ωB97M-V//ωB97X-D3(BJ) run on gaseous In(CF3)2, name: bis(trifluoromethyl)indium finished: root-mean-square radius of the orbital emptied by vertical ionization = 2.0 Å
ωB97M-V//ωB97X-D3(BJ) run on gaseous SiMe(OEt)2, name: diethoxo(methyl)silicon finished: root-mean-square radius of the orbital emptied by vertical ionization = 1.7 Å
ωB97M-V//ωB97X-D3(BJ) run on gaseous SiFClI, name: chlorofluoroiodosilyl radical finished: root-mean-square radius of the orbital emptied by vertical ionization = 2.0 Å
ωB97M-V//ωB97X-D3(BJ) run on gaseous Y(vinyl)Cl2, name: dichloro(vinyl)yttrium finished: root-mean-square radius of the orbital emptied by vertical ionization = 1.6 Å
ωB97M-V//ωB97X-D3(BJ) run on gaseous RuBr(CO)4, name: bromotetracarbonylruthenium finished: root-mean-square radius of the orbital emptied by vertical ionization = 1.9 Å
ωB97M-V//ωB97X-D3(BJ) run on gaseous SnMe(SiH3), name: methyl(silyl)tin finished: root-mean-square radius of the orbital emptied by vertical ionization = 2.1 Å
ωB97M-V//ωB97X-D3(BJ) run on gaseous BMe(OiPr), name: isopropoxo(methyl)boron finished: root-mean-square radius of the orbital emptied by vertical ionization = 1.5 Å
ωB97M-V//ωB97X-D3(BJ) run on gaseous Si(nBu)Cl2, name: butyldichlorosilicon finished: root-mean-square radius of the orbital emptied by vertical ionization = 1.9 Å